| formula | case | theory | remark | result |
|---|---|---|---|---|
| homogeneous gas-phase protolytic reaction between HfCl₃I and HI producing HfCl₂I₂ and HCl | - | r²SCAN-D4//ωB97X-D3(BJ) | the same calculation in ωB97M-V missed its lab check on activation energies | activation enthalpy at 298 K relative to the separated reactants on the singlet surface 23.4 kJ/mol |
| homogeneous gas-phase protolytic reaction between TiClI₃ and HCl producing TiCl₂I₂ and HI | - | r²SCAN-D4//ωB97X-D3(BJ) | the same calculation in ωB97M-V missed its lab check on activation energies | activation enthalpy at 298 K relative to the separated reactants on the singlet surface 38.8 kJ/mol |
| homogeneous gas-phase protolytic reaction between WH₂Br₃ and H₂ producing WH₃Br₂ and HBr | - | CCSD(T)//ωB97X-D3(BJ) | the same calculation in ωB97M-V missed its lab check on activation energies; the saddle lies below the separated products; strong spin-orbit coupling is left out; its basis overbinds saddles with such heavy atoms, so the barrier is probably too low | ΔH‡(298 K) relative to separated reactants on the doublet surface 99.8 kJ/mol |
| gas-phase reaction MoH2Cp2 + SiH(NH2)3 → MoH3Cp + Si(NH2)3(cyclo[CHCHCHCHCH]) | second reactant: a molecular model of a hydride on nitride; surface modeled: silicon nitride | r²SCAN-D4//ωB97X-D3(BJ) | not checked against measurements; the saddle lies below the separated products; another of the model's groups binds in the highest saddle, which may lie too low | enthalpic barrier at 298 K from infinitely separated reactants along the triplet reaction path 239.2 kJ/mol |
| protolysis reaction Ta(CH₃)₃Cl₂(g) + CH₃C(O)OH(g) → Ta(CH₃C(O)O)(CH₃)₂Cl₂(g) + CH₄(g) | - | PBE0-D3(BJ)//ωB97X-D3(BJ) | the same calculation in ωB97M-V missed its lab check on activation energies | activation enthalpy at 298 K relative to the separated reactants on the singlet surface -3.4 kJ/mol |
| homogeneous gas-phase protolytic reaction between Mo(NH₂)₂Cl₃ and NH₃ producing Mo(NH₂)₃Cl₂ and HCl | - | r²SCAN-D4//ωB97X-D3(BJ) | the same calculation in ωB97M-V missed its lab check on activation energies; the saddle lies below the separated products | ΔH‡(298 K) relative to separated reactants on the doublet surface -3.0 kJ/mol |
| the gas-phase protolysis RuCl4 + HCOOH → Ru(HCOO)Cl3 + HCl | - | r²SCAN-D4//ωB97X-D3(BJ) | the same calculation in ωB97M-V missed its lab check on activation energies; the saddle lies below the separated products; a ground state's spin is unsure | enthalpic barrier at 298 K from infinitely separated reactants along the triplet reaction path -0.3 kJ/mol |
| homogeneous gas-phase protolytic reaction between Co(CH₂CHCH₂)(CO)₃ and HI producing CoI(CO)₃ and CH₃CHCH₂ | - | PW6B95-D3(BJ)//ωB97X-D3(BJ) | the same calculation in ωB97M-V missed its lab check on activation energies | activation enthalpy at 298 K relative to the separated reactants on the singlet surface 69.0 kJ/mol |